First-principles data

- oxygen vacancy with 2 incorporated hydrogen atoms near the interface of amorphous Al2O3 on amorphous InGaZn4O7, in the amorphous InGaZn4O7, 1.0 Å away from interface 1: HISS (remark: one site in one model; shallow levels aren't counted; the passivant doesn't stay bonded at the defect) equilibrium charge state for E_F = E_VBM of a-InGaZn4O7 4 e, stable defect charge for the Fermi level at the bottom of the conduction band of amorphous InGaZn4O7 2 e